DFT results

formula; system; method; remark; optical dielectric constant along the a axis; clamped-ion permittivity along the b axis; ε^∞_cc
layered perovskite Sr2TiO4 (Ruddlesden-Popper) with 1 La in place of Sr and 1 Al in place of Ti for every 4 formula units; lowest arrangement found, stress-free, space group Pmm2, the ideal Ruddlesden-Popper cell's axes a ≤ b; PBEsol; the same calculation in PBEsol on the r2SCAN+rVV10 structure missed its lab check; 4.90; 4.90; 4.71
anatase TiO2 with 2 La for Ti and 1 O vacancy in 12 formula units; lowest arrangement found, stress-free, space group P1, the ideal anatase cell's axes a ≤ b; LDA; "the same calculation in PBEsol on the r2SCAN+rVV10 structure missed its lab check; the anatase cell is partly reconstructed"; 5.70; 5.81; 5.47
rutile-phase TiO2 containing 1 Zn and 2 Ta in place of Ti atoms per 8 formula units; lowest arrangement found, stress-free, space group Imm2, the ideal rutile cell's axes a ≤ b; PBEsol on r2SCAN+rVV10 geometries; this method missed its lab check; 6.65; 6.65; 7.40
Be-doped rock-salt MgO (5 Be replacing Mg in 16 formula units); one quasi-random cell, stress-free, space group P1, pseudocubic axes a ≤ b ≤ c; LDA; the same calculation in PBEsol on the r2SCAN+rVV10 structure missed its lab check; 3.13; 3.12; 3.13